DFT results

r2SCAN gives orthorhombic Ca2LaInS4 in Imma (Imma ordered phase, 46% dissimilar pairs) a density of 3.744 g/cm³, a mean nearest-neighbour (NN) spacing of 2.874 Å, a unit-cell parameter a of 8.268 Å, a lattice constant b of 8.481 Å and a lattice constant c of 11.69 Å.
rVV10 predicts that C44H34N2Se6 in P-1 has a density of 1.999 g/cm³, a mean nearest-neighbour (NN) spacing of 1.230 Å, a unit-cell parameter a of 4.190 Å, a lattice constant b of 13.62 Å, a lattice constant c of 16.72 Å and a mean radius of the first coordination shell around the selenium site of 1.914 Å.
PBEsol gives SrMg4O5 in C2/m a density of 3.937 g/cm³, a mean nearest-neighbour (NN) spacing of 2.110 Å, a unit-cell parameter a of 10.18 Å, a lattice constant b of 3.071 Å, a lattice constant c of 7.991 Å and a β (conventional cell) of 116.6 degrees.
r2SCAN gives rhombohedral Hg4SrAs2 in R-3m a density of 9.664 g/cm³, a mean nearest-neighbour (NN) spacing of 2.928 Å, a unit-cell parameter a of 5.026 Å, a lattice constant c of 24.50 Å and a mean radius of the first coordination shell around the mercury site of 3.194 Å.